Relaxed structures from a DFT study of the reaction O-Ti(NEtMe)3* + H2O → O-Ti(NEtMe)2(OH)* + HNEtMe (co-reactant's ligand exchange; following O-H* + Ti(NEtMe)4 → O-Ti(NEtMe)3* + HNEtMe; the grafted Ti is bonded to one O of the surface) on hydroxylated anatase TiO2(001), with 4.7 terminal OH per nm²

They can include metastable forms and reference structures, such as a clean host or a free molecule. Learned potentials proposed many of the starting structures, and made any amorphous part.

A slab (C6H28N2O79Ti37), relaxed in r2SCAN+rVV10 with the first 63 atoms held:
152
Lattice="11.3252 0 0 0 11.3252 0 0 0 30" pbc="T T F"
H 8.209 0.358 6
H 1.219 0.565 6.51
H 5.074 3.08 6.616
O 7.602 0.597 6.709
H 11.316 2.146 6.725
O 0.296 0.587 6.818
O 3.492 0.589 6.821
H 3.692 1.567 6.768
H 7.426 2.144 6.76
O 11.254 3.138 6.788
O 4.137 3.077 6.883
O 7.269 3.125 6.881
O 0.017 5.879 7.621
O 3.733 5.895 7.627
O 7.56 5.909 7.598
O 11.28 9.149 7.622
O 3.805 9.166 7.598
O 7.571 9.197 7.658
Ti 11.31 4.165 8.206
Ti 3.755 10.856 8.22
Ti 7.536 10.867 8.233
Ti 3.772 4.221 8.28
Ti 7.527 4.213 8.252
Ti 11.322 10.812 8.269
Ti -0.001 7.499 8.414
Ti 3.772 7.538 8.405
Ti 7.549 7.511 8.417
O 9.453 11.131 8.65
O 5.666 11.151 8.643
O 1.91 3.917 8.657
O 9.411 4.004 8.693
O 5.644 4.198 8.778
O 5.663 7.532 8.775
O 9.434 7.519 8.785
O 1.884 7.566 8.78
O 1.871 10.9 8.752
O 3.765 3.738 10.233
O 7.541 3.722 10.218
O 11.323 3.737 10.187
O 7.551 11.246 10.197
O 11.315 11.25 10.237
O 3.781 11.277 10.204
O 3.774 7.502 10.328
O 7.546 7.479 10.333
O 11.324 7.494 10.337
Ti 1.874 3.714 10.639
Ti 9.431 3.734 10.633
Ti 5.655 11.305 10.639
Ti 9.438 11.298 10.65
Ti 5.659 3.75 10.664
Ti 1.887 7.501 10.727
Ti 5.658 7.518 10.728
Ti 9.437 7.51 10.728
Ti 1.89 11.271 10.658
O 1.876 1.839 11.058
O 5.665 1.846 11.06
O 9.434 1.844 11.06
O 1.883 5.615 11.093
O 5.657 5.632 11.125
O 9.435 5.617 11.103
O 1.894 9.389 11.119
O 5.66 9.404 11.093
O 9.427 9.398 11.096
O 5.65 11.289 12.613
O 9.448 11.295 12.638
O 1.882 3.721 12.672
O 5.669 3.723 12.692
O 9.42 3.725 12.679
O 1.887 7.51 12.67
O 5.66 7.517 12.698
O 9.429 7.508 12.685
O 1.877 11.292 12.655
Ti 1.882 9.411 13.037
Ti 5.659 9.412 13.028
Ti 9.438 9.414 13.028
Ti 5.657 1.834 13.087
Ti 1.877 1.856 13.113
Ti 9.441 1.864 13.1
Ti 1.879 5.608 13.093
Ti 5.671 5.59 13.122
Ti 9.431 5.6 13.121
O 3.77 9.411 13.432
O 7.545 9.41 13.419
O 11.322 9.385 13.426
O 3.771 1.832 13.537
O 7.552 1.805 13.517
O 11.314 1.838 13.549
O 3.779 5.618 13.527
O 11.321 5.603 13.532
O 7.539 5.621 13.573
O 5.668 1.499 15.008
O 1.894 6.026 14.991
O 1.884 9.395 14.992
O 9.432 9.411 14.975
O 5.659 9.455 14.978
O 1.892 1.662 15.077
O 9.411 1.687 15.094
O 5.634 5.773 15.116
O 9.449 5.867 15.063
Ti 3.769 9.41 15.347
Ti 7.545 9.39 15.338
Ti 11.319 9.395 15.349
Ti 3.783 1.398 15.511
Ti 7.55 1.381 15.483
Ti 11.32 1.43 15.546
Ti 0.005 6.092 15.501
Ti 3.772 6.085 15.472
Ti 7.556 6.047 15.557
O 3.812 7.762 16.118
O 7.524 7.763 16.126
O 7.575 11.042 16.131
O 11.318 11.055 16.107
O 11.305 7.779 16.168
O 3.741 11.049 16.152
O 7.266 2.475 16.949
O 3.427 4.934 16.88
O 0.217 4.999 16.878
O 0.007 2.437 17.012
O 3.985 2.437 16.973
H 3.843 3.431 16.968
H 0.053 4.017 16.954
O 7.624 5.04 16.997
H 7.584 4.049 17.053
H 2.489 4.932 17.14
H 6.343 2.46 17.255
H 9.436 10.572 18.268
H 9.147 0.963 18.421
H 2.916 2.077 18.448
H 0.281 9.702 18.61
Ti 0.405 2.029 18.848
C 9.57 0.1 18.952
O 2.179 2.032 19.085
N 10.992 0.318 19.152
H 0.435 5.96 19.175
H 8.951 2.813 19.286
H 9.179 4.554 19.311
C 0.417 10.434 19.42
H 1.481 10.659 19.505
N 10.894 3.42 19.814
C 9.458 3.622 19.816
H 7.72 11.09 20.021
C 0.144 5.829 20.218
C 8.786 11.196 20.239
H 10.44 6.175 20.328
H 0.098 9.953 20.352
H 1.356 4.097 20.626
C 0.299 4.372 20.645
H 9.115 10.29 20.749
H 9.064 3.653 20.841
H 0.775 6.464 20.843
H 8.919 0.714 20.919
H 11.284 4.262 21.687

A slab (C6H28N2O79Ti37), relaxed in r2SCAN+rVV10 with the first 63 atoms held:
152
Lattice="11.3252 0 0 0 11.3252 0 0 0 30" pbc="T T F"
H 8.209 0.358 6
H 1.219 0.565 6.51
H 5.074 3.08 6.616
O 7.602 0.597 6.709
H 11.316 2.146 6.725
O 0.296 0.587 6.818
O 3.492 0.589 6.821
H 3.692 1.567 6.768
H 7.426 2.144 6.76
O 11.254 3.138 6.788
O 4.137 3.077 6.883
O 7.269 3.125 6.881
O 0.017 5.879 7.621
O 3.733 5.895 7.627
O 7.56 5.909 7.598
O 11.28 9.149 7.622
O 3.805 9.166 7.598
O 7.571 9.197 7.658
Ti 11.31 4.165 8.206
Ti 3.755 10.856 8.22
Ti 7.536 10.867 8.233
Ti 3.772 4.221 8.28
Ti 7.527 4.213 8.252
Ti 11.322 10.812 8.269
Ti -0.001 7.499 8.414
Ti 3.772 7.538 8.405
Ti 7.549 7.511 8.417
O 9.453 11.131 8.65
O 5.666 11.151 8.643
O 1.91 3.917 8.657
O 9.411 4.004 8.693
O 5.644 4.198 8.778
O 5.663 7.532 8.775
O 9.434 7.519 8.785
O 1.884 7.566 8.78
O 1.871 10.9 8.752
O 3.765 3.738 10.233
O 7.541 3.722 10.218
O 11.323 3.737 10.187
O 7.551 11.246 10.197
O 11.315 11.25 10.237
O 3.781 11.277 10.204
O 3.774 7.502 10.328
O 7.546 7.479 10.333
O 11.324 7.494 10.337
Ti 1.874 3.714 10.639
Ti 9.431 3.734 10.633
Ti 5.655 11.305 10.639
Ti 9.438 11.298 10.65
Ti 5.659 3.75 10.664
Ti 1.887 7.501 10.727
Ti 5.658 7.518 10.728
Ti 9.437 7.51 10.728
Ti 1.89 11.271 10.658
O 1.876 1.839 11.058
O 5.665 1.846 11.06
O 9.434 1.844 11.06
O 1.883 5.615 11.093
O 5.657 5.632 11.125
O 9.435 5.617 11.103
O 1.894 9.389 11.119
O 5.66 9.404 11.093
O 9.427 9.398 11.096
O 5.647 11.29 12.616
O 9.446 11.294 12.636
O 1.883 3.723 12.673
O 5.668 3.723 12.692
O 9.417 3.724 12.68
O 1.889 7.511 12.664
O 5.662 7.516 12.698
O 9.429 7.508 12.687
O 1.874 11.292 12.657
Ti 1.883 9.412 13.038
Ti 5.657 9.412 13.028
Ti 9.435 9.413 13.029
Ti 5.647 1.836 13.09
Ti 1.873 1.857 13.114
Ti 9.432 1.861 13.099
Ti 1.885 5.611 13.089
Ti 5.673 5.591 13.123
Ti 9.433 5.597 13.122
O 3.77 9.407 13.431
O 7.546 9.408 13.419
O 11.322 9.379 13.427
O 3.764 1.829 13.538
O 7.544 1.802 13.516
O 11.31 1.841 13.547
O -0.001 5.598 13.53
O 3.783 5.615 13.527
O 7.543 5.621 13.578
O 5.66 1.522 15.018
O 1.899 6.068 14.975
O 1.886 9.386 14.992
O 9.431 9.424 14.978
O 5.659 9.453 14.976
O 1.885 1.677 15.081
O 9.403 1.664 15.084
O 5.636 5.781 15.118
O 9.456 5.861 15.068
Ti 3.771 9.409 15.349
Ti 7.544 9.391 15.338
Ti 11.321 9.392 15.347
Ti 3.774 1.404 15.522
Ti 7.544 1.38 15.484
Ti 11.315 1.429 15.541
Ti 0.015 6.093 15.49
Ti 3.773 6.092 15.472
Ti 7.56 6.047 15.56
O 3.821 7.768 16.128
O 7.531 7.764 16.128
O 3.738 11.05 16.15
O 7.556 11.041 16.133
O 0.01 11.054 16.102
O 11.296 7.778 16.169
O 0.281 4.97 16.84
H 0.07 3.993 16.896
O 3.395 4.932 16.858
O 3.948 2.432 16.992
O 11.269 2.439 17.003
O 7.294 2.474 16.956
H 3.817 3.426 16.977
O 7.632 5.041 17
H 7.61 4.049 17.059
H 2.446 4.915 17.083
H 6.381 2.458 17.286
H 9.595 10.746 17.912
H 9.138 0.996 18.53
H 2.764 2.185 18.473
H 0.384 9.744 18.587
H 9.938 5.7 18.676
C 9.611 0.044 18.818
Ti 0.242 2.063 18.87
O 2.017 2.217 19.095
N 10.994 0.305 19.189
C 0.465 10.447 19.429
H 0.822 4.693 19.518
H 7.738 10.622 19.578
H 1.512 10.722 19.552
C 10.33 5.834 19.684
H 10.917 6.754 19.703
N 10.596 3.348 19.862
C 8.777 10.701 19.905
H 8.551 3.832 20.1
C 11.213 4.654 20.085
H 9.137 9.693 20.113
H 0.143 9.917 20.333
H 9.489 5.96 20.368
H 8.979 2.156 20.456
C 9.324 3.186 20.532
H 8.807 11.27 20.836
H 0.161 4.746 21.148
H 9.409 3.433 21.6

A slab (C6H28N2O79Ti37), relaxed in r2SCAN+rVV10 with the first 63 atoms held:
152
Lattice="11.3252 0 0 0 11.3252 0 0 0 30" pbc="T T F"
H 8.209 0.358 6
H 1.219 0.565 6.51
H 5.074 3.08 6.616
O 7.602 0.597 6.709
H 11.316 2.146 6.725
O 0.296 0.587 6.818
O 3.492 0.589 6.821
H 3.692 1.567 6.768
H 7.426 2.144 6.76
O 11.254 3.138 6.788
O 4.137 3.077 6.883
O 7.269 3.125 6.881
O 0.017 5.879 7.621
O 3.733 5.895 7.627
O 7.56 5.909 7.598
O 11.28 9.149 7.622
O 3.805 9.166 7.598
O 7.571 9.197 7.658
Ti 11.31 4.165 8.206
Ti 3.755 10.856 8.22
Ti 7.536 10.867 8.233
Ti 3.772 4.221 8.28
Ti 7.527 4.213 8.252
Ti 11.322 10.812 8.269
Ti -0.001 7.499 8.414
Ti 3.772 7.538 8.405
Ti 7.549 7.511 8.417
O 9.453 11.131 8.65
O 5.666 11.151 8.643
O 1.91 3.917 8.657
O 9.411 4.004 8.693
O 5.644 4.198 8.778
O 5.663 7.532 8.775
O 9.434 7.519 8.785
O 1.884 7.566 8.78
O 1.871 10.9 8.752
O 3.765 3.738 10.233
O 7.541 3.722 10.218
O 11.323 3.737 10.187
O 7.551 11.246 10.197
O 11.315 11.25 10.237
O 3.781 11.277 10.204
O 3.774 7.502 10.328
O 7.546 7.479 10.333
O 11.324 7.494 10.337
Ti 1.874 3.714 10.639
Ti 9.431 3.734 10.633
Ti 5.655 11.305 10.639
Ti 9.438 11.298 10.65
Ti 5.659 3.75 10.664
Ti 1.887 7.501 10.727
Ti 5.658 7.518 10.728
Ti 9.437 7.51 10.728
Ti 1.89 11.271 10.658
O 1.876 1.839 11.058
O 5.665 1.846 11.06
O 9.434 1.844 11.06
O 1.883 5.615 11.093
O 5.657 5.632 11.125
O 9.435 5.617 11.103
O 1.894 9.389 11.119
O 5.66 9.404 11.093
O 9.427 9.398 11.096
O 1.901 11.296 12.648
O 5.651 11.282 12.596
O 9.421 11.299 12.632
O 1.873 3.724 12.671
O 5.667 3.731 12.696
O 9.43 3.729 12.677
O 1.881 7.509 12.691
O 5.655 7.52 12.693
O 9.438 7.513 12.692
Ti 1.889 9.409 13.039
Ti 5.656 9.41 13.032
Ti 9.427 9.414 13.028
Ti 5.659 1.831 13.064
Ti 1.883 1.85 13.107
Ti 9.433 1.86 13.094
Ti 1.883 5.594 13.111
Ti 5.66 5.598 13.132
Ti 9.436 5.594 13.12
O 3.773 9.431 13.442
O 7.541 9.424 13.431
O 11.321 9.468 13.419
O 7.544 1.839 13.5
O 3.776 1.866 13.52
O 11.314 1.852 13.537
O 3.768 5.625 13.55
O 11.32 5.635 13.536
O 7.55 5.635 13.576
O 5.671 1.319 14.935
O 1.878 9.41 14.989
O 5.658 9.391 14.993
O 9.436 9.395 14.974
O 1.905 1.603 15.059
O 9.393 1.623 15.065
O 1.871 5.84 15.065
O 5.642 5.825 15.098
O 9.464 5.793 15.094
Ti 11.318 9.464 15.33
Ti 3.77 9.399 15.363
Ti 7.545 9.371 15.355
Ti 7.531 1.334 15.451
Ti 3.8 1.365 15.469
Ti 11.315 1.466 15.516
Ti 3.767 6.056 15.533
Ti 11.316 6.088 15.52
Ti 7.553 6.037 15.559
O 3.736 7.743 16.138
O 0 7.765 16.069
O 11.307 11.074 16.148
O 7.571 7.743 16.155
O 3.744 11.017 16.177
O 7.584 11.005 16.156
O 4.134 2.483 16.814
O 7.119 2.479 16.831
O 11.3 2.637 16.805
H 3.984 3.482 16.866
H 6.158 2.485 17.023
H 7.476 4.016 16.98
O 3.67 4.965 16.972
O 7.57 5.008 16.989
O 0.127 5.287 17.213
H 2.949 4.885 17.679
H 0.487 5.96 17.809
H 2.142 1.402 17.939
Ti 0.327 3.452 18.481
H 9.513 6.574 18.738
H 1.429 0.013 18.767
O 1.94 4.456 18.824
C 1.815 1.031 18.911
H 9.114 2.33 18.936
H 8.153 3.8 19.088
H 2.713 0.97 19.541
N 0.8 1.9 19.477
C 8.985 3.241 19.525
N 10.21 4.013 19.537
H 2.492 4.054 19.501
H 8.193 5.952 19.715
C 9.225 6.3 19.755
C 10.162 5.235 20.321
H 11.179 5.638 20.387
H 9.256 7.193 20.383
H 8.703 2.946 20.546
C 0.413 1.513 20.822
H 0.375 0.416 20.887
H 10.73 1.883 21.02
H 9.858 4.986 21.349
H 2.388 1.734 21.715
C 1.36 2.057 21.89
H 1.337 3.149 21.891
H 1.066 1.711 22.884

A slab (C9H37N3O79Ti37), relaxed in r2SCAN+rVV10 with the first 63 atoms held:
165
Lattice="11.3252 0 0 0 11.3252 0 0 0 30" pbc="T T F"
H 8.209 0.358 6
H 1.219 0.565 6.51
H 5.074 3.08 6.616
O 7.602 0.597 6.709
H 11.316 2.146 6.725
O 0.296 0.587 6.818
O 3.492 0.589 6.821
H 3.692 1.567 6.768
H 7.426 2.144 6.76
O 11.254 3.138 6.788
O 4.137 3.077 6.883
O 7.269 3.125 6.881
O 0.017 5.879 7.621
O 3.733 5.895 7.627
O 7.56 5.909 7.598
O 11.28 9.149 7.622
O 3.805 9.166 7.598
O 7.571 9.197 7.658
Ti 11.31 4.165 8.206
Ti 3.755 10.856 8.22
Ti 7.536 10.867 8.233
Ti 3.772 4.221 8.28
Ti 7.527 4.213 8.252
Ti 11.322 10.812 8.269
Ti -0.001 7.499 8.414
Ti 3.772 7.538 8.405
Ti 7.549 7.511 8.417
O 9.453 11.131 8.65
O 5.666 11.151 8.643
O 1.91 3.917 8.657
O 9.411 4.004 8.693
O 5.644 4.198 8.778
O 5.663 7.532 8.775
O 9.434 7.519 8.785
O 1.884 7.566 8.78
O 1.871 10.9 8.752
O 3.765 3.738 10.233
O 7.541 3.722 10.218
O 11.323 3.737 10.187
O 7.551 11.246 10.197
O 11.315 11.25 10.237
O 3.781 11.277 10.204
O 3.774 7.502 10.328
O 7.546 7.479 10.333
O 11.324 7.494 10.337
Ti 1.874 3.714 10.639
Ti 9.431 3.734 10.633
Ti 5.655 11.305 10.639
Ti 9.438 11.298 10.65
Ti 5.659 3.75 10.664
Ti 1.887 7.501 10.727
Ti 5.658 7.518 10.728
Ti 9.437 7.51 10.728
Ti 1.89 11.271 10.658
O 1.876 1.839 11.058
O 5.665 1.846 11.06
O 9.434 1.844 11.06
O 1.883 5.615 11.093
O 5.657 5.632 11.125
O 9.435 5.617 11.103
O 1.894 9.389 11.119
O 5.66 9.404 11.093
O 9.427 9.398 11.096
O 5.673 11.282 12.598
O 9.451 11.302 12.644
O 1.887 3.724 12.67
O 5.65 3.723 12.694
O 9.437 3.728 12.683
O 1.893 7.498 12.69
O 5.65 7.517 12.698
O 9.425 7.523 12.666
O 1.869 11.293 12.66
Ti 1.882 9.409 13.041
Ti 5.661 9.408 13.03
Ti 9.436 9.42 13.03
Ti 5.676 1.823 13.074
Ti 1.87 1.856 13.111
Ti 9.459 1.864 13.125
Ti 1.885 5.596 13.116
Ti 5.641 5.586 13.118
Ti 9.42 5.607 13.086
O 3.773 9.424 13.428
O 7.549 9.428 13.429
O 11.32 9.394 13.432
O 3.773 1.82 13.505
O 7.563 1.852 13.533
O 7.525 5.631 13.521
O 11.315 5.619 13.522
O 0.008 1.859 13.574
O 3.77 5.622 13.578
O 5.664 1.349 14.942
O 9.409 6.024 14.979
O 1.885 9.365 14.987
O 5.658 9.42 14.981
O 9.436 9.394 14.987
O 1.926 1.69 15.102
O 9.431 1.671 15.104
O 1.856 5.822 15.076
O 5.673 5.755 15.124
Ti 3.773 9.374 15.345
Ti 7.546 9.408 15.349
Ti 3.794 1.361 15.447
Ti 11.323 9.392 15.353
Ti 7.538 1.389 15.495
Ti 7.534 6.084 15.476
Ti 11.29 6.075 15.469
Ti 0.011 1.444 15.606
Ti 3.754 6.025 15.56
O 0.005 7.743 16.139
O 3.78 7.729 16.133
O 7.509 7.755 16.125
O 0.032 11.046 16.111
O 3.732 11.021 16.124
O 7.574 11.031 16.157
O 4.25 2.513 16.817
O 11.018 4.937 16.842
O 7.171 2.485 16.863
H 7.431 3.451 16.933
H 11.116 3.932 16.854
H 3.916 4.002 16.94
O 7.901 4.938 16.878
H 5.214 2.505 17.007
O 3.696 4.982 17.003
O 0.046 2.411 17.08
H 8.84 4.935 17.135
H 9.416 11.18 17.876
H 0.971 4.813 18.111
H 2.271 0.292 18.193
H 2.387 4.288 18.331
H 0.892 9.575 18.349
H 9.205 1.505 18.449
H 10.494 9.197 18.521
H 3.826 0.916 18.737
O 1.491 4.235 18.698
C 9.529 0.505 18.752
C 2.835 0.604 19.079
Ti 0.467 2.206 19.06
C 0.087 9.419 19.07
N 10.887 0.532 19.257
H 8.403 4.006 19.398
H 8.827 0.153 19.522
H 10.736 5.025 19.461
H 0.333 8.537 19.666
H 2.959 11.039 19.714
N 2.128 1.655 19.778
H 8.467 5.652 20.045
C 11.248 10.647 19.964
H 4.804 2.297 20.211
H 3.857 3.79 20.153
C 8.774 4.619 20.223
C 10.297 4.523 20.323
N 10.788 3.156 20.389
H 0.852 10.829 20.509
C 4.062 2.895 20.742
H 10.475 10.429 20.72
C 2.776 2.11 20.994
H 8.285 4.279 21.136
H 10.636 5.08 21.211
H 9.233 2.115 21.419
C 10.273 2.444 21.545
H 2.069 2.74 21.538
H 3.002 1.241 21.634
H 4.504 3.209 21.69
H 10.876 1.561 21.753
H 10.308 3.091 22.433

A slab (C9H37N3O79Ti37), relaxed in r2SCAN+rVV10 with the first 63 atoms held:
165
Lattice="11.3252 0 0 0 11.3252 0 0 0 30" pbc="T T F"
H 8.209 0.358 6
H 1.219 0.565 6.51
H 5.074 3.08 6.616
O 7.602 0.597 6.709
H 11.316 2.146 6.725
O 0.296 0.587 6.818
O 3.492 0.589 6.821
H 3.692 1.567 6.768
H 7.426 2.144 6.76
O 11.254 3.138 6.788
O 4.137 3.077 6.883
O 7.269 3.125 6.881
O 0.017 5.879 7.621
O 3.733 5.895 7.627
O 7.56 5.909 7.598
O 11.28 9.149 7.622
O 3.805 9.166 7.598
O 7.571 9.197 7.658
Ti 11.31 4.165 8.206
Ti 3.755 10.856 8.22
Ti 7.536 10.867 8.233
Ti 3.772 4.221 8.28
Ti 7.527 4.213 8.252
Ti 11.322 10.812 8.269
Ti -0.001 7.499 8.414
Ti 3.772 7.538 8.405
Ti 7.549 7.511 8.417
O 9.453 11.131 8.65
O 5.666 11.151 8.643
O 1.91 3.917 8.657
O 9.411 4.004 8.693
O 5.644 4.198 8.778
O 5.663 7.532 8.775
O 9.434 7.519 8.785
O 1.884 7.566 8.78
O 1.871 10.9 8.752
O 3.765 3.738 10.233
O 7.541 3.722 10.218
O 11.323 3.737 10.187
O 7.551 11.246 10.197
O 11.315 11.25 10.237
O 3.781 11.277 10.204
O 3.774 7.502 10.328
O 7.546 7.479 10.333
O 11.324 7.494 10.337
Ti 1.874 3.714 10.639
Ti 9.431 3.734 10.633
Ti 5.655 11.305 10.639
Ti 9.438 11.298 10.65
Ti 5.659 3.75 10.664
Ti 1.887 7.501 10.727
Ti 5.658 7.518 10.728
Ti 9.437 7.51 10.728
Ti 1.89 11.271 10.658
O 1.876 1.839 11.058
O 5.665 1.846 11.06
O 9.434 1.844 11.06
O 1.883 5.615 11.093
O 5.657 5.632 11.125
O 9.435 5.617 11.103
O 1.894 9.389 11.119
O 5.66 9.404 11.093
O 9.427 9.398 11.096
O 1.89 11.286 12.649
O 5.656 11.292 12.615
O 9.438 11.295 12.634
O 1.872 3.729 12.672
O 5.662 3.733 12.692
O 9.435 3.732 12.684
O 1.905 7.496 12.691
O 5.645 7.519 12.695
O 9.424 7.521 12.671
Ti 1.903 9.405 13.039
Ti 5.652 9.416 13.032
Ti 9.429 9.417 13.025
Ti 1.9 1.844 13.108
Ti 5.649 1.835 13.106
Ti 9.433 1.855 13.108
Ti 1.888 5.588 13.116
Ti 5.649 5.591 13.113
Ti 9.42 5.602 13.086
O 0 9.408 13.417
O 3.776 9.44 13.441
O 7.546 9.442 13.427
O 11.32 1.848 13.538
O 3.77 1.878 13.519
O 7.557 1.856 13.546
O 7.532 5.647 13.52
O 11.32 5.646 13.53
O 3.771 5.626 13.585
O 5.668 1.439 15
O 1.87 1.543 15.043
O 9.416 5.957 15
O 1.885 9.329 14.986
O 5.662 9.375 14.986
O 9.44 9.369 14.979
O 9.449 1.584 15.065
O 1.856 5.775 15.103
O 5.683 5.765 15.117
Ti 0.002 9.368 15.322
Ti 7.546 9.397 15.346
Ti 3.777 9.351 15.376
Ti 3.786 1.34 15.533
Ti 0.006 1.373 15.5
Ti 7.536 1.373 15.513
Ti 7.534 6.078 15.486
Ti 11.296 6.07 15.476
Ti 3.767 5.994 15.56
O 0.003 7.731 16.143
O 7.534 7.744 16.133
O 0.025 11.012 16.107
O 3.77 7.685 16.165
O 3.74 10.933 16.212
O 7.579 11.002 16.174
O 3.823 2.403 16.853
O 7.472 2.42 16.931
H 3.928 3.861 16.861
H 10.997 4.004 16.852
O 7.864 4.967 16.932
O 11.015 4.991 16.927
O 0.009 2.379 17.036
H 7.531 3.415 16.981
O 3.778 4.877 16.962
H 8.807 4.984 17.173
H 9.515 0.672 17.854
H 2.512 4.388 17.956
H 1.006 4.738 18.049
H 3.02 2.102 18.355
H 9.964 10.402 18.442
H 2.299 11.115 18.402
O 1.692 4.176 18.473
C 9.811 0.12 18.742
Ti 0.529 2.322 18.808
H 3.952 0.126 18.916
H 9.066 2.646 18.917
C 2.901 0.273 19.169
N 2.575 1.715 19.217
N 10.999 0.698 19.342
H 5.059 2.891 19.35
H 8.969 0.146 19.45
H 8.855 4.305 19.423
C 9.309 3.348 19.718
N 10.755 3.531 19.797
H 10.829 5.646 19.813
H 0.938 9.663 19.89
H 2.691 11.143 20.136
H 5.178 1.437 20.347
C 4.736 2.432 20.286
C 3.217 2.393 20.374
H 2.829 3.411 20.414
C 11.108 4.784 20.438
H 10.607 9.411 20.436
C 11.294 0.135 20.65
H 0.851 4.844 20.632
C 0.206 9.95 20.645
H 7.587 2.768 20.875
C 8.665 2.866 21.013
H 0.846 0.646 21.066
H 5.129 3.025 21.113
H 10.465 0.352 21.342
H 2.891 1.875 21.281
H 9.064 1.893 21.299
H 10.585 4.887 21.396
H 0.567 9.624 21.623
H 8.838 3.561 21.837

A slab (C9H37N3O79Ti37), relaxed in r2SCAN+rVV10 with the first 63 atoms held:
165
Lattice="11.3252 0 0 0 11.3252 0 0 0 30" pbc="T T F"
H 8.209 0.358 6
H 1.219 0.565 6.51
H 5.074 3.08 6.616
O 7.602 0.597 6.709
H 11.316 2.146 6.725
O 0.296 0.587 6.818
O 3.492 0.589 6.821
H 3.692 1.567 6.768
H 7.426 2.144 6.76
O 11.254 3.138 6.788
O 4.137 3.077 6.883
O 7.269 3.125 6.881
O 0.017 5.879 7.621
O 3.733 5.895 7.627
O 7.56 5.909 7.598
O 11.28 9.149 7.622
O 3.805 9.166 7.598
O 7.571 9.197 7.658
Ti 11.31 4.165 8.206
Ti 3.755 10.856 8.22
Ti 7.536 10.867 8.233
Ti 3.772 4.221 8.28
Ti 7.527 4.213 8.252
Ti 11.322 10.812 8.269
Ti -0.001 7.499 8.414
Ti 3.772 7.538 8.405
Ti 7.549 7.511 8.417
O 9.453 11.131 8.65
O 5.666 11.151 8.643
O 1.91 3.917 8.657
O 9.411 4.004 8.693
O 5.644 4.198 8.778
O 5.663 7.532 8.775
O 9.434 7.519 8.785
O 1.884 7.566 8.78
O 1.871 10.9 8.752
O 3.765 3.738 10.233
O 7.541 3.722 10.218
O 11.323 3.737 10.187
O 7.551 11.246 10.197
O 11.315 11.25 10.237
O 3.781 11.277 10.204
O 3.774 7.502 10.328
O 7.546 7.479 10.333
O 11.324 7.494 10.337
Ti 1.874 3.714 10.639
Ti 9.431 3.734 10.633
Ti 5.655 11.305 10.639
Ti 9.438 11.298 10.65
Ti 5.659 3.75 10.664
Ti 1.887 7.501 10.727
Ti 5.658 7.518 10.728
Ti 9.437 7.51 10.728
Ti 1.89 11.271 10.658
O 1.876 1.839 11.058
O 5.665 1.846 11.06
O 9.434 1.844 11.06
O 1.883 5.615 11.093
O 5.657 5.632 11.125
O 9.435 5.617 11.103
O 1.894 9.389 11.119
O 5.66 9.404 11.093
O 9.427 9.398 11.096
O 5.645 11.283 12.599
O 9.457 11.299 12.643
O 1.867 3.723 12.674
O 5.671 3.723 12.693
O 9.425 3.727 12.68
O 1.885 7.51 12.672
O 5.656 7.516 12.698
O 9.425 7.51 12.684
O 1.869 11.294 12.658
Ti 1.877 9.412 13.042
Ti 5.655 9.409 13.029
Ti 9.44 9.417 13.03
Ti 5.65 1.826 13.07
Ti 1.864 1.856 13.12
Ti 9.461 1.868 13.11
Ti 1.877 5.607 13.093
Ti 5.661 5.588 13.121
Ti 9.424 5.603 13.118
O 3.767 9.42 13.433
O 7.546 9.423 13.418
O 11.321 9.387 13.436
O 7.56 1.809 13.504
O 3.764 1.853 13.52
O 3.774 5.62 13.53
O 11.315 5.612 13.533
O 11.314 1.847 13.578
O 7.533 5.629 13.57
O 5.668 1.372 14.943
O 1.889 6.008 14.995
O 1.88 9.39 14.997
O 5.662 9.432 14.977
O 9.432 9.388 14.976
O 1.9 1.652 15.088
O 9.406 1.709 15.124
O 5.63 5.765 15.12
O 9.438 5.875 15.061
Ti 3.77 9.406 15.35
Ti 7.546 9.389 15.335
Ti 7.537 1.364 15.437
Ti 11.317 9.388 15.365
Ti 3.788 1.39 15.482
Ti 3.765 6.076 15.484
Ti 7.549 6.058 15.548
Ti 11.324 6.077 15.493
Ti 0.001 1.431 15.612
O 3.807 7.75 16.122
O 7.526 7.759 16.135
O 3.754 11.033 16.147
O 7.592 11.037 16.119
O 11.301 11.038 16.147
O 11.303 7.762 16.171
O 4.161 2.49 16.84
O 0.185 4.932 16.837
O 7.09 2.492 16.859
H 3.882 3.447 16.945
H 0.098 3.934 16.893
H 7.381 4.07 16.944
O 3.403 4.935 16.901
O 7.602 5.036 16.997
O 0.061 2.377 17.095
H 6.127 2.476 17.052
H 2.455 4.899 17.119
H 1.55 0.173 18.093
H 8.956 0.711 18.114
H 8.378 2.725 18.111
H 3.196 0.713 18.424
H 9.084 4.012 18.576
O 9.104 3.052 18.671
H 9.267 10.428 18.7
C 2.223 0.518 18.882
C 9.157 0.145 19.022
H 10.472 6.025 19.031
Ti 11.234 2.215 19.083
H 1.271 4.676 19.154
N 1.69 1.692 19.547
H 4.455 2.154 19.56
H 3.617 3.706 19.568
H 0.522 6.967 19.6
H 2.351 11.015 19.597
H 8.267 0.208 19.667
N 10.349 0.632 19.683
H 0.409 9.603 19.657
C 11.184 6.137 19.851
C 0.666 4.859 20.05
C 3.84 2.821 20.166
H 10.134 9.132 20.236
N 11.193 3.675 20.304
C 11.039 9.683 20.495
C 2.552 2.141 20.626
H 10.638 6.411 20.755
C 10.753 11.148 20.821
H 1.382 5.009 20.877
H 4.431 3.13 21.031
H 0.32 0.279 21.255
H 2.815 1.274 21.255
H 1.984 2.827 21.255
H 0.16 9.188 21.361
C 10.479 3.684 21.56
H 9.682 4.439 21.583
H 9.969 11.191 21.595
H 10.012 2.714 21.731
H 11.158 3.897 22.401
